{"formula": "a free-standing (001) film of 6 cation layers cut from polar orthorhombic (Pca21) HfO2", "case": "polar axis c, 1×2 cell, with 2 × (OH⁻ added on the positive face and H⁺ added on the negative face), doped with 1 Ta for Hf and 1 N for O per 52 Å² cell, dopants in the outermost cation layer at the polarization's negative face", "xc": "PBEsol on r2SCAN+rVV10 geometries", "remark": "not checked against measurements; includes a lasting rearrangement of the host", "solution energy (taking up monoclinic TaON and giving off monoclinic HfO2) [eV per Ta]": -0.624}